First-principles data

We ran r2SCANh on tetragonal KLiSn₂Te₃ (potassium lithium tin telluride) (P4/nmm, tetragonal) and found that its computed band gap is 0.5 eV.
When orthorhombic Na₂ZnF₄ (sodium zinc fluoride) (Pbam, orthorhombic) is calculated with HSE, the computed band gap is 6.9 eV.